DFT results

* strontium yttrium sulfide Sr5YS6 [C2/m]: r2SCAN+rVV10 4d orbital population per Y atom (occupied states) 1.9, 3p orbital population per S atom (occupied states) 5.3, occupied S 3p band center relative to the Fermi level -4.49 eV
* lithium titanium molybdenum oxide Li4TiMoO6 [C2]: r2SCAN+U V/N 9.2 Å3/atom